Relaxed structures from a DFT study of interstitial Mn at the perfect 60° dislocation in Si (Fd-3m)

They can include metastable forms and reference structures, such as a clean host or a free molecule. Learned potentials proposed many of the starting structures, and made any amorphous part.

The defect in the perfect supercell (MnSi576, net moment 3 μB), relaxed in r2SCAN:
577
Lattice="20.0042 -18.8602 0 20.0042 18.8602 0 0 0 15.3993" pbc="T T T"
Si 20.004 -16.503 0.001
Si 22.226 -15.717 0.001
Si 15.559 -13.358 0.001
Si 22.226 -13.36 0.001
Si 17.781 -12.573 0.001
Si 24.449 -12.574 0.001
Si 11.113 -10.215 0
Si 17.781 -10.216 0
Si 24.448 -10.217 0.001
Si 13.336 -9.43 0
Si 20.004 -9.43 0
Si 26.67 -9.431 0.001
Si 13.336 -7.072 0
Si 20.003 -7.073 0
Si 26.668 -7.074 0.002
Si 8.891 -6.286 0
Si 15.558 -6.287 0
Si 22.226 -6.287 0
Si 28.891 -6.29 0.002
Si 8.89 -3.929 0
Si 15.558 -3.929 0
Si 22.226 -3.93 -0.001
Si 35.572 -3.939 0.015
Si 4.445 -3.143 0
Si 11.113 -3.143 0
Si 17.78 -3.144 -0.001
Si 31.101 -3.132 0.008
Si 4.445 -0.786 0.001
Si 11.113 -0.785 0
Si 17.781 -0.786 0
Si 24.45 -0.786 -0.002
Si 37.785 -0.788 0.002
Si -0.001 -0.001 0.001
Si 6.668 0 0.001
Si 13.336 0 0
Si 20.004 -0.001 -0.001
Si 33.342 0.004 0.003
Si 6.668 2.358 0.001
Si 13.336 2.358 0.001
Si 20.004 2.357 0
Si 26.672 2.357 -0.001
Si 33.34 2.361 0.002
Si 8.89 3.144 0.001
Si 15.559 3.144 0
Si 22.227 3.143 -0.001
Si 35.563 3.145 0.001
Si 8.891 5.501 0.001
Si 15.559 5.502 0.001
Si 22.227 5.5 0
Si 28.895 5.501 -0.001
Si 11.113 6.288 0.001
Si 17.784 6.283 0.003
Si 24.45 6.287 0
Si 31.117 6.288 0
Si 11.114 8.645 0.002
Si 17.785 8.639 0.004
Si 24.45 8.644 0.001
Si 13.339 9.428 0.006
Si 20.006 9.429 0.002
Si 26.672 9.431 0
Si 13.348 11.782 0.015
Si 20.01 11.786 0.004
Si 26.673 11.789 0
Si 15.566 12.568 0.013
Si 22.23 12.573 0.003
Si 22.226 14.93 0.001
Si 17.785 15.715 0.006
Si 18.892 -15.717 1.926
Si 18.892 -13.359 1.925
Si 25.561 -13.359 1.925
Si 14.447 -12.573 1.926
Si 21.115 -12.574 1.926
Si 14.447 -10.215 1.925
Si 21.115 -10.216 1.925
Si 27.783 -10.216 1.926
Si 10.002 -9.429 1.925
Si 16.67 -9.43 1.925
Si 23.337 -9.43 1.926
Si 10.002 -7.072 1.925
Si 16.669 -7.073 1.925
Si 23.336 -7.073 1.926
Si 30.008 -7.074 1.926
Si 12.225 -6.286 1.925
Si 18.892 -6.287 1.925
Si 25.558 -6.287 1.926
Si 32.232 -6.29 1.931
Si 5.556 -3.929 1.926
Si 12.225 -3.929 1.925
Si 18.891 -3.93 1.924
Si 25.558 -3.93 1.923
Si 32.235 -3.933 1.915
Si 7.779 -3.143 1.925
Si 14.447 -3.143 1.925
Si 21.113 -3.144 1.923
Si 27.78 -3.143 1.923
Si 34.456 -3.145 1.931
Si 1.111 -0.786 1.926
Si 7.779 -0.785 1.926
Si 14.447 -0.786 1.925
Si 21.115 -0.787 1.924
Si 27.783 -0.785 1.923
Si 34.453 -0.787 1.926
Si 3.334 0 1.926
Si 10.002 0 1.925
Si 16.67 0 1.925
Si 23.337 0 1.923
Si 30.004 0.003 1.923
Si 36.675 0 1.927
Si 3.334 2.357 1.926
Si 10.002 2.358 1.926
Si 16.67 2.358 1.925
Si 23.338 2.357 1.924
Si 30.006 2.36 1.923
Si 36.674 2.358 1.926
Si 5.556 3.144 1.926
Si 12.224 3.144 1.926
Si 18.893 3.141 1.926
Si 25.56 3.144 1.923
Si 32.228 3.146 1.927
Si 12.225 5.501 1.926
Si 18.894 5.498 1.927
Si 25.561 5.501 1.924
Si 32.228 5.503 1.926
Si 7.779 6.287 1.926
Si 14.449 6.284 1.928
Si 21.116 6.286 1.926
Si 27.783 6.289 1.923
Si 14.45 8.64 1.929
Si 21.117 8.643 1.927
Si 27.784 8.646 1.924
Si 10.002 9.429 1.926
Si 16.673 9.426 1.929
Si 23.339 9.43 1.926
Si 16.675 11.784 1.934
Si 23.341 11.787 1.927
Si 18.897 12.572 1.929
Si 25.563 12.574 1.926
Si 18.898 14.93 1.929
Si 21.119 15.716 1.928
Si 8.891 -3.929 3.85
Si 15.558 -3.929 3.85
Si 22.222 -3.93 3.848
Si 28.893 -3.931 3.846
Si 11.113 -3.143 3.85
Si 17.781 -3.144 3.849
Si 24.443 -3.143 3.845
Si 31.115 -3.142 3.832
Si 17.781 -0.786 3.849
Si 24.448 -0.786 3.848
Si 31.118 -0.784 3.846
Si 20.005 -0.002 3.85
Si 26.67 0.001 3.847
Si 20.005 2.355 3.85
Si 26.671 2.359 3.848
Si 22.227 3.142 3.85
Si 28.892 3.149 3.846
Si 28.894 5.505 3.848
Si 24.45 6.286 3.85
Si 26.673 9.431 3.85
Si 20.004 -16.503 3.851
Si 22.226 -15.717 3.85
Si 15.558 -13.359 3.85
Si 22.226 -13.359 3.85
Si 17.781 -12.574 3.85
Si 24.449 -12.573 3.85
Si 11.113 -10.215 3.85
Si 17.781 -10.216 3.85
Si 24.449 -10.216 3.85
Si 13.336 -9.429 3.85
Si 20.003 -9.43 3.85
Si 26.672 -9.43 3.85
Si 13.336 -7.072 3.85
Si 20.003 -7.073 3.85
Si 26.672 -7.073 3.85
Si 8.892 -6.286 3.85
Si 15.558 -6.287 3.85
Si 22.225 -6.287 3.85
Si 28.896 -6.288 3.851
Si 35.565 -3.931 3.858
Si 4.446 -3.143 3.852
Si 4.445 -0.786 3.851
Si 11.113 -0.785 3.85
Si 37.786 -0.787 3.851
Si -0.001 0 3.851
Si 6.668 0 3.85
Si 13.336 0 3.85
Si 33.342 -0.001 3.851
Si 6.668 2.358 3.85
Si 13.336 2.358 3.851
Si 33.34 2.357 3.851
Si 8.89 3.144 3.85
Si 15.559 3.142 3.851
Si 35.562 3.143 3.85
Si 8.891 5.501 3.851
Si 15.56 5.499 3.853
Si 22.228 5.5 3.85
Si 11.113 6.287 3.851
Si 17.783 6.284 3.852
Si 31.117 6.288 3.851
Si 11.114 8.644 3.851
Si 17.784 8.641 3.853
Si 24.451 8.644 3.85
Si 13.337 9.429 3.851
Si 20.006 9.429 3.852
Si 13.338 11.786 3.858
Si 20.007 11.786 3.853
Si 26.674 11.788 3.85
Si 15.561 12.572 3.856
Si 22.229 12.573 3.852
Si 22.229 14.93 3.853
Si 17.783 15.716 3.851
Si 32.236 -3.934 5.747
Si 18.892 -15.717 5.775
Si 18.892 -13.36 5.775
Si 25.561 -13.359 5.775
Si 14.447 -12.573 5.775
Si 21.115 -12.574 5.775
Si 14.447 -10.216 5.775
Si 21.115 -10.216 5.775
Si 27.783 -10.215 5.775
Si 10.002 -9.429 5.775
Si 16.67 -9.43 5.775
Si 23.337 -9.43 5.775
Si 10.002 -7.072 5.775
Si 16.669 -7.073 5.775
Si 23.338 -7.073 5.775
Si 30.007 -7.072 5.777
Si 12.225 -6.286 5.775
Si 18.892 -6.287 5.775
Si 25.561 -6.287 5.775
Si 32.231 -6.291 5.784
Si 5.559 -3.929 5.775
Si 12.224 -3.929 5.775
Si 18.892 -3.93 5.774
Si 25.552 -3.93 5.769
Si 7.781 -3.143 5.775
Si 14.447 -3.143 5.775
Si 21.114 -3.144 5.774
Si 27.771 -3.142 5.764
Si 34.456 -3.144 5.784
Si 1.11 -0.787 5.776
Si 7.78 -0.785 5.775
Si 14.447 -0.786 5.775
Si 21.115 -0.787 5.775
Si 27.781 -0.784 5.772
Si 34.452 -0.787 5.777
Si 3.333 0 5.776
Si 10.002 0.001 5.775
Si 16.67 -0.001 5.775
Si 23.338 0 5.774
Si 30 0.011 5.764
Si 36.674 0 5.776
Si 3.333 2.357 5.775
Si 10.002 2.358 5.775
Si 16.671 2.355 5.775
Si 23.338 2.357 5.775
Si 30.003 2.366 5.769
Si 36.673 2.357 5.775
Si 5.556 3.144 5.775
Si 12.225 3.144 5.775
Si 18.894 3.141 5.775
Si 25.561 3.143 5.774
Si 32.229 3.143 5.775
Si 12.225 5.502 5.776
Si 18.895 5.498 5.775
Si 25.561 5.501 5.775
Si 32.229 5.501 5.775
Si 7.779 6.287 5.775
Si 14.448 6.288 5.776
Si 21.117 6.285 5.775
Si 27.784 6.288 5.775
Si 14.448 8.646 5.777
Si 21.118 8.642 5.775
Si 27.784 8.645 5.775
Si 10.002 9.431 5.775
Si 16.672 9.428 5.777
Si 23.34 9.43 5.775
Si 16.673 11.785 5.778
Si 23.341 11.787 5.775
Si 18.895 12.572 5.777
Si 25.563 12.574 5.775
Si 18.89 14.93 5.777
Si 21.114 15.716 5.777
Si 31.075 -3.113 7.621
Si 20.003 -16.504 7.7
Si 22.226 -15.717 7.7
Si 15.558 -13.359 7.7
Si 22.226 -13.36 7.7
Si 17.781 -12.574 7.7
Si 24.449 -12.573 7.7
Si 11.113 -10.216 7.7
Si 17.781 -10.216 7.7
Si 24.449 -10.216 7.7
Si 13.336 -9.43 7.7
Si 20.003 -9.43 7.7
Si 26.671 -9.429 7.7
Si 13.336 -7.072 7.7
Si 20.004 -7.073 7.7
Si 26.673 -7.072 7.701
Si 8.891 -6.286 7.7
Si 15.558 -6.287 7.7
Si 22.226 -6.287 7.7
Si 28.898 -6.289 7.704
Si 8.891 -3.929 7.7
Si 15.558 -3.929 7.7
Si 22.226 -3.93 7.699
Si 28.87 -3.932 7.69
Si 35.556 -3.937 7.716
Si 4.447 -3.143 7.7
Si 11.113 -3.143 7.7
Si 17.781 -3.144 7.7
Si 24.449 -3.144 7.699
Si 4.445 -0.786 7.7
Si 11.113 -0.786 7.7
Si 17.781 -0.787 7.7
Si 24.45 -0.787 7.699
Si 31.112 -0.762 7.69
Si 37.783 -0.787 7.701
Si -0.003 -0.001 7.7
Si 6.668 0.001 7.7
Si 13.336 0 7.7
Si 20.004 -0.001 7.7
Si 26.672 0 7.699
Si 33.343 -0.003 7.704
Si 6.668 2.358 7.7
Si 13.336 2.358 7.7
Si 20.005 2.356 7.7
Si 26.672 2.357 7.699
Si 33.34 2.356 7.701
Si 8.89 3.145 7.7
Si 15.559 3.142 7.7
Si 22.227 3.143 7.7
Si 28.895 3.144 7.699
Si 35.561 3.144 7.7
Si 8.891 5.502 7.7
Si 15.56 5.499 7.699
Si 22.228 5.5 7.7
Si 28.895 5.501 7.699
Si 11.113 6.289 7.7
Si 17.783 6.284 7.7
Si 24.45 6.287 7.7
Si 31.117 6.287 7.7
Si 11.114 8.647 7.701
Si 17.785 8.64 7.699
Si 24.451 8.644 7.7
Si 13.335 9.436 7.7
Si 20.007 9.428 7.699
Si 26.673 9.431 7.7
Si 13.341 11.796 7.715
Si 20.009 11.786 7.699
Si 26.673 11.788 7.7
Si 15.563 12.57 7.702
Si 22.23 12.573 7.7
Si 22.23 14.93 7.699
Si 17.775 15.716 7.7
Si 32.161 -3.883 9.521
Si 18.89 -15.719 9.625
Si 18.891 -13.361 9.625
Si 25.561 -13.358 9.625
Si 14.447 -12.573 9.625
Si 21.114 -12.574 9.625
Si 14.447 -10.216 9.625
Si 21.115 -10.217 9.625
Si 27.785 -10.212 9.624
Si 10.002 -9.43 9.625
Si 16.67 -9.43 9.625
Si 23.337 -9.431 9.625
Si 30.007 -9.421 9.623
Si 10.002 -7.072 9.625
Si 16.67 -7.073 9.625
Si 23.337 -7.073 9.624
Si 30.014 -7.061 9.635
Si 12.225 -6.286 9.625
Si 18.892 -6.287 9.625
Si 25.56 -6.287 9.625
Si 32.231 -6.251 9.631
Si 5.557 -3.929 9.625
Si 12.225 -3.929 9.625
Si 18.892 -3.93 9.624
Si 25.561 -3.93 9.623
Si 34.418 -3.159 9.632
Si 7.779 -3.143 9.625
Si 14.447 -3.143 9.625
Si 21.115 -3.144 9.624
Si 27.784 -3.143 9.627
Si 1.111 -0.786 9.624
Si 7.779 -0.785 9.625
Si 14.447 -0.786 9.625
Si 21.115 -0.787 9.624
Si 27.784 -0.787 9.624
Si 34.443 -0.798 9.635
Si 3.334 0 9.625
Si 10.002 0 9.625
Si 16.67 0 9.625
Si 23.338 -0.001 9.624
Si 30.006 -0.001 9.627
Si 36.666 -0.004 9.623
Si 3.334 2.358 9.625
Si 10.002 2.358 9.625
Si 16.67 2.357 9.625
Si 23.338 2.357 9.624
Si 30.006 2.357 9.624
Si 36.67 2.355 9.624
Si 5.557 3.145 9.625
Si 12.224 3.144 9.625
Si 18.893 3.143 9.625
Si 25.561 3.143 9.624
Si 32.228 3.144 9.625
Si 12.224 5.501 9.624
Si 18.894 5.5 9.626
Si 25.561 5.501 9.624
Si 32.229 5.501 9.625
Si 7.78 6.29 9.625
Si 14.449 6.283 9.624
Si 21.116 6.286 9.625
Si 27.784 6.287 9.624
Si 14.455 8.64 9.614
Si 21.117 8.643 9.625
Si 27.784 8.645 9.625
Si 16.676 9.427 9.624
Si 23.339 9.43 9.625
Si 16.677 11.783 9.619
Si 23.339 11.787 9.626
Si 18.897 12.569 9.624
Si 25.561 12.574 9.625
Si 18.899 14.925 9.614
Si 21.119 15.717 9.624
Si 20.004 -16.501 11.55
Si 22.227 -15.716 11.55
Si 15.559 -13.359 11.55
Si 22.227 -13.359 11.55
Si 17.781 -12.573 11.55
Si 24.449 -12.573 11.55
Si 11.113 -10.216 11.55
Si 17.781 -10.216 11.55
Si 24.449 -10.216 11.55
Si 13.336 -9.43 11.55
Si 20.004 -9.43 11.55
Si 13.336 -7.072 11.55
Si 20.004 -7.073 11.55
Si 8.891 -6.286 11.55
Si 15.559 -6.287 11.55
Si 22.226 -6.287 11.55
Mn 33.331 -4.707 11.516
Si 8.891 -3.929 11.55
Si 15.558 -3.929 11.55
Si 22.226 -3.93 11.549
Si 28.904 -3.935 11.547
Si 11.113 -3.143 11.55
Si 17.781 -3.144 11.549
Si 24.448 -3.144 11.547
Si 31.127 -3.15 11.52
Si 4.444 -0.786 11.55
Si 11.113 -0.785 11.55
Si 17.781 -0.786 11.549
Si 24.449 -0.787 11.548
Si 31.126 -0.792 11.547
Si 37.783 -0.774 11.549
Si 6.667 0 11.55
Si 13.336 0.001 11.55
Si 20.004 -0.001 11.549
Si 26.672 0 11.548
Si 6.667 2.357 11.55
Si 13.336 2.358 11.55
Si 20.004 2.357 11.55
Si 26.672 2.358 11.548
Si 8.89 3.143 11.55
Si 22.227 3.143 11.549
Si 28.895 3.145 11.547
Si 8.889 5.5 11.55
Si 22.227 5.5 11.55
Si 28.895 5.502 11.549
Si 11.112 6.284 11.55
Si 24.45 6.286 11.549
Si 31.117 6.287 11.55
Si 11.101 8.643 11.549
Si 13.332 9.401 11.541
Si 26.673 9.43 11.55
Si 17.808 15.73 11.541
Si 26.672 -9.43 11.55
Si 26.67 -7.073 11.55
Si 28.891 -6.288 11.553
Si 35.611 -3.934 11.585
Si 4.445 -3.143 11.55
Si 0.002 0.002 11.55
Si 33.34 0.004 11.553
Si 33.34 2.36 11.551
Si 15.559 3.143 11.55
Si 35.562 3.144 11.55
Si 15.56 5.501 11.55
Si 17.783 6.287 11.551
Si 17.783 8.644 11.552
Si 24.45 8.644 11.55
Si 20.006 9.429 11.551
Si 13.356 11.744 11.584
Si 20.005 11.786 11.552
Si 26.673 11.788 11.55
Si 15.596 12.547 11.556
Si 22.227 12.572 11.551
Si 22.227 14.93 11.55
Si 18.893 -15.715 13.475
Si 18.893 -13.358 13.475
Si 25.559 -13.36 13.475
Si 14.447 -12.573 13.475
Si 21.116 -12.573 13.475
Si 14.447 -10.216 13.475
Si 21.116 -10.216 13.475
Si 27.781 -10.218 13.476
Si 10.002 -9.43 13.475
Si 16.67 -9.43 13.475
Si 23.338 -9.43 13.475
Si 10.002 -7.072 13.475
Si 16.67 -7.073 13.475
Si 23.337 -7.073 13.475
Si 29.996 -7.075 13.475
Si 12.225 -6.286 13.475
Si 18.892 -6.287 13.475
Si 25.56 -6.287 13.475
Si 32.215 -6.315 13.509
Si 5.557 -3.929 13.475
Si 12.224 -3.929 13.475
Si 18.892 -3.93 13.474
Si 25.561 -3.929 13.471
Si 32.233 -3.932 13.515
Si 7.779 -3.143 13.475
Si 14.447 -3.143 13.474
Si 21.115 -3.144 13.473
Si 27.784 -3.144 13.466
Si 34.474 -3.121 13.509
Si 1.11 -0.786 13.476
Si 7.779 -0.785 13.475
Si 14.447 -0.786 13.475
Si 21.116 -0.787 13.474
Si 27.784 -0.786 13.471
Si 34.45 -0.775 13.475
Si 3.333 -0.001 13.475
Si 10.002 0.001 13.475
Si 16.67 0 13.474
Si 23.338 0 13.473
Si 30.006 0 13.467
Si 36.674 0.004 13.478
Si 3.333 2.357 13.475
Si 10.002 2.358 13.475
Si 16.67 2.357 13.475
Si 23.338 2.357 13.474
Si 30.006 2.357 13.471
Si 36.675 2.361 13.476
Si 5.555 3.143 13.475
Si 12.225 3.144 13.475
Si 18.893 3.143 13.475
Si 25.561 3.143 13.473
Si 32.228 3.144 13.475
Si 12.225 5.502 13.475
Si 18.894 5.5 13.475
Si 25.561 5.501 13.474
Si 32.228 5.502 13.475
Si 7.778 6.285 13.475
Si 14.447 6.288 13.474
Si 21.116 6.286 13.475
Si 27.784 6.287 13.474
Si 14.451 8.647 13.479
Si 21.117 8.643 13.476
Si 27.784 8.645 13.474
Si 9.998 9.429 13.478
Si 16.675 9.427 13.48
Si 23.339 9.43 13.475
Si 16.677 11.782 13.492
Si 23.339 11.787 13.475
Si 18.896 12.57 13.48
Si 25.561 12.574 13.475
Si 18.891 14.927 13.479
Si 21.114 15.716 13.474
Si 28.884 -3.934 15.394
Si 24.449 -3.144 15.396
Si 31.118 -0.774 15.394
Si 26.672 0 15.396
Si 28.895 3.143 15.396
